Calculated properties

## TaWS3Te in P3m1, Cl substituting for S (site 3 of 3), 8.33% Cl
r2SCAN+rVV10 results
DOS within ~0.4 eV of EF: 0.285 states/eV per atom

## Hf-Zr-Mo-Pb compound Hf₂ZrMoPb₂ in Immm, No. 71, (001) face, d_slab = 7.6 Å
PBEsol results
surface energy γ: 0.66 J/m²

## Cd3Hg2S3Se2 in R3m, (11-20) surface, 4.3 Å film
PBE+D3(BJ) results
E_vac − E_VBM: 5.60 eV

## ZrSi2-type hafnium digermanide
MS2 results
DOS within ~0.2 eV of EF: 0.259 states/eV per atom

## Si4Ge3C in P-42m, under -3% of biaxial strain in the (001) plane
PBE results
DOS within ~0.4 eV of EF: 0.120 states/eV per atom

## nickel aluminum fluoride NiAlF₅ in C2/m, No. 12
r2SCAN results
largest single-site spin moment (m_max): 1.805 μB

## indium gallium aluminum arsenide In₂Ga₂AlAs₅ in R3m, No. 160, (11-20) face, d_slab = 4.2 Å
PBE results
computed E_gap: 1.64 eV

## ordered Ge₀.₂₅Si₀.₇₅ in R-3, No. 148, neutral missing Si atom, supercell of 32 atoms
PBE results
DOS within ~0.4 eV of EF: 0.192 states/eV per atom

## NaC (disodium acetylide) in I4₁/acd, No. 142, (110) face, d_slab = 11.8 Å
PBEsol results
E_vac − E_VBM: 4.93 eV

## Ti₃CN₂ in Immm, No. 71
PET-OMAD-S (machine-learned potential) results
isotropic shear modulus μ (Hill approximation): 184.8 GPa
modulus of elasticity (Hill average): 452.6 GPa
maximum zone-centre phonon frequency ω_max of the modelled cell: 688.5 cm⁻¹
excess enthalpy over a mechanical mixture of Fm-3m TiN and Fm-3m TiC: -46.77 meV/atom
ν (Hill average): 0.224
isotropic aggregate VP: 9.841 km/s

## manganese nickel telluride MnNiTe₂ in P-3m1, No. 164, (10-10) face, d_slab = 3.5 Å
PBE results
DOS within ~0.2 eV of EF: 0.698 states/eV per atom
electron spin polarization in an energy window around EF: -23.61 %
largest single-site spin moment (m_max): 3.938 μB

## lithium beryllium arsenide LiBeAs in P4/nmm, No. 129, Se incorporated on the As sublattice, 1 in every 8 substituted
HSEsol results
computed max. energy gap near EF: 1.246 eV
computed electronic gap between occupied and empty levels: 0.000 eV

## pyrite-type CdSe₂(001) surface, d_slab = 10.1 Å
PBE0@PBE results
electron affinity: 3.78 eV

## Ga₂In₃P₄As in Cm, No. 8, neutral As-on-P antisite defect (site 4 of 4), supercell of 30 atoms
PBEsol results
mean outward relaxation of the nearest neighbours around the defect: 0.065 Å
maximum host-atom displacement Δr_max: 0.066 Å

## Zr₃HfSn₂Ba₂O₁₂ in Cm, No. 8
PBE results
excess enthalpy over a mechanical mixture of Pmm2 BaSnZr₂O₆ and Pmm2 BaSnHf₂O₆: 0.187 meV/atom

## B₄N₃As in Pmm2, No. 25
PBE+D3(BJ) results
DOS within ~0.4 eV of EF: 0.030 states/eV per atom